When Ti4SiPd [P-6m2] is calculated with GGA-PBEsol, the DOS within ~0.2 eV of EF is 0.924 states/eV per atom. When Cu3PS4 [Pm] (biaxial ε∥ = -1.6%, (001) plane) is calculated with r²SCAN, the DOS within ~0.2 eV of EF is 0.378 states/eV per atom, the energy difference ΔE with respect to the unstrained lattice is 5.096 meV/atom and the average in-plane normal stress (+ tensile, − compressive) is -2.743 GPa. When Co3NiSi4 [R3] (external pressure of 3 GPa) is calculated with GGA-PBEsol, the DOS within ~0.2 eV of EF is 0.384 states/eV per atom. We ran rev-vdW-DF2 on MnFeP2S6 [C2] (+2.25% [010] uniaxial strain) and found that its DOS within ~0.2 eV of EF is 0.697 states/eV per atom, its spin polarization near EF is -7.46 %, its highest spin magnetic moment among all atomic sites is 3.918 μB, its energy difference ΔE with respect to the unstrained lattice is 2.090 meV/atom and its uniaxial tensile stress (negative in compression) is 1.713 GPa. We ran GGA-PBEsol on TaW [P2/m] (+0.5% [100] uniaxial strain) and found that its DOS within ~0.2 eV of EF is 0.738 states/eV per atom, its energy difference ΔE with respect to the unstrained lattice is 0.236 meV/atom and its uniaxial tensile stress (negative in compression) is 1.010 GPa. When a nanosheet of TiSSe (biaxially strained in plane by -2.4%) is calculated with LDA, the DOS within ~0.2 eV of EF is 0.332 states/eV per atom, the energy difference ΔE with respect to the unstrained lattice is 11.10 meV/atom and the mean in-plane 2D stress (positive = tensile) is -2.258 N/m. We ran LDA on ZrTiN2 [Pmmn] and found that its DOS within ~0.2 eV of EF is 0.335 states/eV per atom. When ordered AuGa0.5Al1.5 [Pmmm] (external pressure of 6 GPa) is calculated with GGA-PBE, the DOS within ~0.2 eV of EF is 0.376 states/eV per atom. When ScCo6InN2 [P4/mmm] is calculated with GGA-PBEsol, the DOS within ~0.2 eV of EF is 0.652 states/eV per atom, the spin polarization near EF is -19.20 % and the highest spin magnetic moment among all atomic sites is 0.911 μB. We ran GGA-PBE on LuNi4Sn [F-43m] (+1.5% biaxial strain in the (001) plane) and found that its DOS within ~0.2 eV of EF is 0.895 states/eV per atom, its energy difference ΔE with respect to the unstrained lattice is 3.043 meV/atom and its average in-plane normal stress (+ tensile, − compressive) is 2.369 GPa. We ran GGA-PBEsol on ScRuP [P-62m] and found that its DOS within ~0.2 eV of EF is 0.320 states/eV per atom. We ran r²SCAN on Hf2V2CN3 [C2/m] and found that its DOS within ~0.2 eV of EF is 0.493 states/eV per atom. When GaBBi2 [P3m1] (+1.6% biaxial strain in the (0001) plane) is calculated with PBEsol+D3(BJ), the DOS within ~0.2 eV of EF is 0.219 states/eV per atom. When NiAs-type CuSn is calculated with MS2, the DOS within ~0.2 eV of EF is 0.307 states/eV per atom and the Fermi-surface average of vF is 11.96 10⁵ m/s. When MoReS3Se [P3m1] (biaxial ε∥ = -1.5%, (0001) plane) is calculated with PBE+D3(BJ), the DOS within ~0.2 eV of EF is 0.330 states/eV per atom, the energy difference ΔE with respect to the unstrained lattice is 4.558 meV/atom and the average in-plane normal stress (+ tensile, − compressive) is -3.078 GPa. We ran GGA-PBEsol on CrFeCo4Ge2 [R-3m] (biaxial ε∥ = +1%, (0001) plane) (remark: doubtful: the average over energy may be far from the value at the Fermi level itself, and can even change the other way) and found that its DOS within ~0.2 eV of EF is 0.504 states/eV per atom and its spin polarization near EF is 32.71 %. When TiIrO4 [Cmmm] (-1% uniaxial strain along [001]) is calculated with GGA-PBEsol, the DOS within ~0.2 eV of EF is 0.366 states/eV per atom, the energy difference ΔE with respect to the unstrained lattice is 1.303 meV/atom and the uniaxial tensile stress (negative in compression) is -3.953 GPa. We ran GGA-PBE on Ga3AlN3P [P3m1] and found that its DOS within ~0.2 eV of EF is 0.053 states/eV per atom. We ran r²SCAN on Ni2GeSi [P21] (+1% biaxial strain in the (001) plane, other dimensions held) and found that its DOS within ~0.2 eV of EF is 0.342 states/eV per atom, its energy difference ΔE with respect to the unstrained lattice is 2.587 meV/atom and its average in-plane normal stress (+ tensile, − compressive) is 3.483 GPa. We ran r²SCAN on PbZn2Ge2 [I4/mmm] and found that its DOS within ~0.2 eV of EF is 0.264 states/eV per atom. We ran GGA-PBE on HfZrCr3N5 [Imm2] (lattice parameters set to HfZrTi3N5 values) and found that its DOS within ~0.2 eV of EF is 0.305 states/eV per atom, its spin polarization near EF is -1.52 % and its highest spin magnetic moment among all atomic sites is 2.730 μB. We ran AM05 on PdH [Fm-3m] (+1.6% biaxial strain in the (001) plane, other dimensions held) and found that its DOS within ~0.2 eV of EF is 0.249 states/eV per atom and its Fermi-surface average of vF is 7.402 10⁵ m/s. When HfTa2CN2 [P3m1] is calculated with GGA-PBEsol, the DOS within ~0.2 eV of EF is 0.366 states/eV per atom, the direction-averaged Drude plasma frequency is 8.156 eV, the intraband plasma frequency ωp (E ∥ ab) is 8.323 eV, the Drude plasma energy ħω_p along the c axis is 7.810 eV, the bulk resistivity × MFP, directional mean is 6.685 10⁻¹⁶ Ω m² and the resistivity–mean free path product in the basal plane is 6.397 10⁻¹⁶ Ω m². When ordered Ba0.5Ca0.5Pd2Sb2 [I4/mmm] (lattice parameters set to BaCaPd4As4 values) is calculated with LDA, the DOS within ~0.2 eV of EF is 0.304 states/eV per atom. When ordered ReS0.5Se1.5 [P3m1] (lattice parameters set to W2SSe3 values) is calculated with r2SCAN+rVV10, the DOS within ~0.2 eV of EF is 0.812 states/eV per atom. We ran SCAN on VGeSi [I4mm] and found that its DOS within ~0.2 eV of EF is 0.417 states/eV per atom and its Fermi-surface average of vF is 5.023 10⁵ m/s. When V2WCN2 [Pm] (lattice parameters set to Ta2WCN2 values) is calculated with GGA-PBEsol, the DOS within ~0.2 eV of EF is 0.365 states/eV per atom. We ran GGA-PBEsol on PdNiGe2 [Pmn21] and found that its DOS within ~0.2 eV of EF is 0.300 states/eV per atom. We ran GGA-PBE on Ru3Ni2 [P4/mmm] (remark: doubtful) and found that its DOS within ~0.2 eV of EF is 1.390 states/eV per atom. When NbAg [P4/mmm] (biaxial ε∥ = +1.5%, (001) plane) is calculated with GGA-PBEsol, the DOS within ~0.2 eV of EF is 0.969 states/eV per atom, the Fermi-surface average of vF is 5.293 10⁵ m/s, the energy difference ΔE with respect to the unstrained lattice is 3.893 meV/atom and the average in-plane normal stress (+ tensile, − compressive) is 2.331 GPa. We ran GGA-PBEsol on LiTiSe2 [P-3m1] (lattice parameters set to LiTiS2 values) and found that its DOS within ~0.2 eV of EF is 0.431 states/eV per atom, its Fermi-surface average of vF is 4.533 10⁵ m/s, its direction-averaged Drude plasma frequency is 4.147 eV, its intraband plasma frequency ωp (E ∥ ab) is 4.633 eV, its Drude plasma energy ħω_p along the c axis is 2.945 eV and its bulk resistivity × MFP, directional mean is 14.04 10⁻¹⁶ Ω m². We ran rev-vdW-DF2 on HfGeN2 [P4/mmm] and found that its DOS within ~0.2 eV of EF is 0.357 states/eV per atom and its Fermi-surface average of vF is 7.193 10⁵ m/s.